Simulation summary

1. tetragonal nickel chromite: r2SCAN+U electron density-of-states effective mass 3.0 m_0, electron effective density of states (Nc) at 300 K 1.3e+20 cm^-3, splitting between the lowest CB and the next like-spin CB 0.06 eV, opposite-spin CB edge relative to the overall CB minimum 0.90 eV, hole effective mass 2.5 m_0, DOS effective mass m*_DOS (holes) 1.7 m_0
2. double perovskite LiSr₂ReO₆ (space group I4/m): DFT-r2SCAN electron effective mass in the ab plane 1.5 m_0, electron effective mass along the c axis 0.85 m_0
3. Er6Zn23Ge (space group Fm-3m): DFT-r2SCAN volume-normalized absorption cross section of a small nanosphere in water (400–700 nm) 13 μm²/μm³, volume-normalized absorption cross section of a small nanosphere in water (700–1350 nm) 4.6 μm²/μm³
4. TlAtO₃ (space group R3m): r2SCAN shifted to the HSE06 gap + SOC zero-frequency electronic refractive index 2.61, electronic contribution to the dielectric constant 6.79, RI at 589 nm 2.75, birefringence in the long-wavelength limit 0.299, birefringence Δn at 589 nm 0.266, direct absorption onset at α = 1 μm⁻¹ 1.38 eV
5. Y(SH)S (space group P2₁/m): DFT-r2SCAN c-axis hole mass mh,c 0.41 m_0, effective hole mass mh along the reciprocal axis a* 1.0 m_0, hole effective mass along b 2.4 m_0
6. ZnSi₆₄ (space group P4̄3m): r2SCAN shifted to the HSE06 gap direct optical absorption coefficient α at λ = 589 nm 3.2 per μm, ideal solar cell efficiency for a 0.5 μm thick absorber with direct absorption only 0.7 %
7. ScCo₄Pd (space group F4̄3m): DFT-r2SCAN magnetic moment 1.12 μB/atom
8. K3UF7 (space group I41/a): r2SCAN+U spacing between the uppermost valence band and the next one of like spin 0.00 eV